{"formula": "cobalt at the Σ9 (114)[1-10] symmetric tilt grain boundary in fcc iridium", "case": "area per solute atom of 1.25 nm²", "xc": "RPBE", "remark": "the same calculation in r2SCAN missed its lab check", "ΔE_seg for the most stable segregation site, bulk Ir substitutional reference (negative = attractive) [eV]": -0.26}